{"compound": "cubic CaMgRh4", "space_group": "F-43m", "method": "r²SCAN", "cell volume per atom [Å3/atom]": 16.7}
{"compound": "monoclinic Ba2ZnGe2", "space_group": "C2/m", "method": "r²SCAN", "cell volume per atom [Å3/atom]": 29.7}
{"compound": "cubic YCo", "space_group": "Pm-3m", "method": "r²SCAN", "cell volume per atom [Å3/atom]": 19.5}
{"compound": "orthorhombic La4CoInSn", "space_group": "Cmcm", "method": "r²SCAN", "cell volume per atom [Å3/atom]": 31.9}